First-principles data

TiO$_{2}$ (rutile phase, 8-f.u. supercell, 1 Ti replaced with Si), pseudomorphic (110) film on IrO$_{2}$, Cm symmetry, referred to the ideal rutile axes with a ≤ b
functional: LDA
remark: not checked against measurements; for one orientation of the dopants; the cell is polar, so this may be a frozen ferroelectric's response; undoped rutile TiO2 comes out much too soft; includes local shifts around the defects
P$_{ionic}$ from formal oxidation states: 48.3 μC/cm2

In-Ga-Zn oxide (amorphous, 5:1:3 metal atomic ratio), In atom (bonded to 5 O; 2.44 Å from the defect) at interstitial H (charge -1; as a hydroxyl; nearest metals In at 2.4 Å, In at 2.6 Å, In at 2.6 Å, Ga at 2.7 Å and In at 3.0 Å)
functional: LAK on r2SCAN geometries
remark: such values missed their lab check, which had only other elements; a learned potential made the glass; the structure isn't a minimum in HSE06; it may ionize in a larger cell; metals trap two of the electrons, and in HSE06 such forms are almost never as stable as charge +1
QCC C_Q for In-115: -88 MHz

added Al atom in a-TaB$_{2}$, inserted into the largest voids, then relaxed, average over sites
functional: r²SCAN
remark: not checked against measurements; a learned potential made the glass; the glass settled further at some sites
solution energy relative to bulk Al: 0.51 eV

amorphous HfO2 with 6.7 OH per nm², C atom (bonded to 3 H and Al; 0.3 Å below the adsorbate-free surface's top heavy atom) of intact adsorbed AlMe2(OiPr), coverage 0.84 per nm²
functional: r2SCAN+rVV10
remark: one small patch, and a learned potential made the glass
shortest C-H bond distance: 1.09 Å
longest C–H bond: 1.10 Å
bond length d(C-Al): 1.96 Å

pristine Co(0001), reaction [C5H7O2]* + MoO2Cl2 → Cl* + [C5H7O2]MoO2Cl* at a full inhibitor layer of acetylacetone (enol) (bound by Hacac → C5H7O2* + ½ H2; 2.7 per nm²), 1.47 nm² supercell
functional: optB88-vdW//r2SCAN+rVV10
remark: not checked against measurements; a structure isn't fully relaxed; from a constrained structure, not a true saddle; the adsorbed precursor is ionized, so this holds only at about one per cell
transition-state energy relative to the adsorbed state: 0.43 eV

hexagonal VSi$_{2}$ (P6$_{2}$22, no. 180)
functional: PBEsol on rescaled r2SCAN geometries
remark: not checked against measurements
bulk ballistic G/A along [11$\bar{2}$0] (T = 300 K): 0.430 ×10¹⁵ S/m²

conversion of adsorbed CH$_{3}$CH and adsorbed oxygen into adsorbed CH$_{3}$C and adsorbed OH on Ir(211)
functional: rev-vdW-DF2
remark: this method missed its lab check
E$_{TS}$ − E$_{IS}$, with the reactants adsorbed separately as the initial state: 1.72 eV

InGaZnO$_{4}$ in the amorphous phase, O atom (bonded to 1 In, 1 Ga and 1 Zn; 2.70 Å from the defect) at interstitial H (charge -1; as H on metal; nearest metals Zn at 1.6 Å, In at 1.9 Å, Zn at 2.6 Å, Ga at 3.0 Å and In at 3.3 Å)
functional: LAK on r2SCAN geometries
remark: such values missed their lab check; a learned potential made the glass; usually not the lowest form at this charge
NQCC C_Q for ¹⁷O: 3.80 MHz

gaseous Ru(Me-amd)2, name: bis(N,N'-dimethylacetamidinato)ruthenium
functional: r2SCAN-D4//ωB97X-D3(BJ)
remark: not checked against measurements; more diffuse functions might bind the anion more
negative-ion vertical detachment energy: 0.38 eV

hydroxylated monoclinic ZrO$_{2}$($\bar{1}$11) with 4.5 bridging OH nm⁻², reaction O-H* + MoO2Cl2 → O-MoO2Cl* + HCl, 1.33 nm² supercell
functional: HSE06-D3(BJ)//r2SCAN+rVV10
remark: not checked against measurements
reaction energy before product desorption, relative to the separated reactants: -2.81 eV
ΔE$_{r}$ for non-interacting reactants going to non-interacting products: -2.13 eV
product desorption energy: 0.68 eV

model Cu native oxide (Cu$_{2}$O(100), [μ-OH] = 5.6 nm⁻²) vs. model SiOCH (methylated a-SiO$_{2}$, [Si-CH$_{3}$] = 2.8 nm⁻², [OH] = 1.4 nm⁻²), initial uptake of bis(ethylcyclopentadienyl)ruthenium after the inhibitor aniline (100 Pa; a layer with a one-molecule gap in each cell wherever it stays), precursor supplied at 10 Pa
functional: transition-state theory on optB88-vdW//r2SCAN+rVV10 (no better than guessing on published processes)
remark: r2SCAN+rVV10 missed its lab check on sticking probabilities; first steps on ideal surfaces, not a film's selectivity; one patch of a glass that a learned potential made; the slab may have a lower form; this approach missed its lab check on selectivity; uptake on SiOCH is rough; uptake on oxidised Cu is rough
log10 of the uptake rate on oxidised Cu over that on SiOCH at 250 °C: 1.5
log10 of the uptake rate on oxidised Cu over that on SiOCH at 350 °C: 1.0

bare Mo(110), reaction SiH3(NiPr2) → SiH3* + NiPr2* (SiH3(NiPr2) = (diisopropylamino)silane) at a full inhibitor layer of butanethiol (bound by BuSH → C4H9S* + ½ H2; 5.9 per nm²), less one molecule per cell,, 1.54 nm² cell
functional: optB88-vdW//r2SCAN+rVV10
remark: not checked against measurements; from a constrained structure, not a true saddle; the inhibitors move aside, over an unknown barrier
apparent barrier (transition state vs. separated reactants): 2.18 eV
transition-state energy relative to the adsorbed state: 2.83 eV
transition-state energy difference between the inhibited and uninhibited surfaces (inhibited − uninhibited, each at its best site): 4.40 eV